First-principles data

compound  system  theory  remark  ΔEB(In 1s, initial state) with respect to the pristine-film In average [eV]  In 1s binding energy shift without final-state effects, relative to the same atom in the absence of the defect [eV]
a-InGaZnO4 at a low density of 5.24 g/cm³  In atom (bonded to 5 O; 3.77 Å from the defect) at interstitial H (charge -1; as H on metal; nearest metals In at 1.8 Å, In at 1.9 Å, Zn at 2.8 Å, Zn at 3.0 Å and Zn at 3.3 Å)  r2SCAN meta-GGA  not checked against measurements; a learned potential made the glass; usually not the lowest form at this charge; includes a lasting rearrangement of the glass; without the cell's charged background, about 0.2 eV higher per unit of positive charge; with the core hole its sign may differ  0.41  0.03
amorphous oxide with a metal composition of In:Ga:Zn = 2:1:1  In atom (neighbours O at 2.08, 2.15, 2.21, 2.21, 2.23 and 2.37 Å; nearest metal In at 3.04 Å; 2.6 Å from the defect) at interstitial H (charge +1; as a hydroxyl; nearest metals Ga at 2.5 Å, In at 2.6 Å, In at 2.6 Å, Zn at 2.8 Å and In at 2.9 Å)  r2SCAN meta-GGA  not checked against measurements; a learned potential made the glass; without the cell's charged background, about 0.2 eV higher per unit of positive charge; with the core hole its sign may differ  -0.14  -0.48